Calculated properties

formula & space group & system & method & remark & A$_{iso}$(⁴⁷Ti) [MHz] & dipolar hyperfine constant T for ⁴⁷Ti (A∥ = a$_{iso}$ + 2T) [MHz] & quadrupole coupling constant eQV_zz/h for titanium-47 [MHz] & electric field gradient asymmetry parameter & Voronoi spin population of the atom [electrons] \\
\hline
rutile TiO2 & P42/mnm & Al on Ti's site next to Ga on Ti's site, charge -1, spin 1/2, about C1 symmetry, nucleus: Ti with 6 O at 1.88 to 2.01 Å, 4.52 Å from the atom with the most spin & HSE06 & this charge is never the stable one & -0.29 & -0.16 & -21.0 & 0.37 & 0.000 \\